Calculated properties

Mo2SnMnMg2Ba6O18 [Immm] by r2SCAN → net magnetic moment 0.0 μB/atom
Li2H4TeO6 [P1] by r2SCAN+rVV10 → net magnetic moment 0.0 μB/atom
KLiO [C2/m] by HSE06 → net magnetic moment 0.0 μB/atom
Sc2GdCs3O6 [C2/m] by r2SCAN (remark: the magnetic order is undecided) → net magnetic moment 0.6 μB/atom
In2CdSe3S [R-3m] by r2SCAN+rVV10 → net magnetic moment 0.0 μB/atom
Zn4CuNi2 [I4/mmm] by r2SCAN → net magnetic moment 0.0 μB/atom
Ga2Ni [I4/mmm] by r2SCAN → net magnetic moment 0.0 μB/atom
GaNiCo3Fe2Si [Pmn21] by r2SCAN → net magnetic moment 1.4 μB/atom
ReYB4 [Pbam] by r2SCAN → net magnetic moment 0.0 μB/atom
VGaAl2 [I4/mmm] by r2SCAN+rVV10 → net magnetic moment 0.0 μB/atom
Hf2Lu3N5 [I4/mmm] by r2SCAN → net magnetic moment 0.0 μB/atom
TaTlF6 [Ia-3] by r2SCAN → net magnetic moment 0.0 μB/atom
Ag15CuCd8Ge8OSe31 [P1] by HSEsol → net magnetic moment 0.0 μB/atom
SbB3N3Br3 [Pmn21] by r2SCAN+rVV10 → net magnetic moment 0.0 μB/atom
GaSb3S6 [P21/m] by r2SCAN+rVV10 → net magnetic moment 0.0 μB/atom
FrSiON [Cmce] by r2SCAN+D4 → net magnetic moment 0.0 μB/atom
Ga2ZnBeAs2Te2 [P2221] by r2SCAN → net magnetic moment 0.0 μB/atom
Re3WZr2 [R-3] by r2SCAN → net magnetic moment 0.0 μB/atom
ScHfCuAl3 [R-3m] by r2SCAN (remark: the magnetic order is undecided) → net magnetic moment 0.1 μB/atom
SnCo2Sc2 [P4/mbm] by r2SCAN (remark: the magnetic order is undecided) → net magnetic moment 0.0 μB/atom
La4Au9Ga24 [C2/m] by PBEsol → net magnetic moment 0.0 μB/atom
IrTaF9 [P-1] by r2SCAN+D4 (remark: the magnetic order is undecided) → net magnetic moment 0.1 μB/atom
LuMg2Rh2 [I4/mmm] by r2SCAN → net magnetic moment 0.0 μB/atom
hcp holmium [P63/mmc] by r2SCAN (remark: 4f moments left out; the magnetic order is undecided) → net magnetic moment 0.6 μB/atom; vs observed: saturation moment per atom 10.34 μB (extrapolated to 0 K)
Zr2Ge2As [Amm2] by r2SCAN → net magnetic moment 0.0 μB/atom
V2GaFeO8 [C2/m] by r2SCAN+U → net magnetic moment 0.0 μB/atom
AlAu2Co2Ti2 [I4/mmm] by r2SCAN → net magnetic moment 0.0 μB/atom
Cu4Ag12SbBr15 [Fmm2] by r2SCAN (remark: the magnetic order is undecided) → net magnetic moment 0.0 μB/atom
W9UO30 [P2/c] by HSE06 → net magnetic moment 0.0 μB/atom
V2NiF12 [R-3] by optB86b-vdW (remark: the magnetic order is undecided) → net magnetic moment 0.1 μB/atom
W11HfLu7SbO48 [P1] by r2SCAN → net magnetic moment 0.0 μB/atom
LuAgHg2 [Fm-3m] by r2SCAN → net magnetic moment 0.0 μB/atom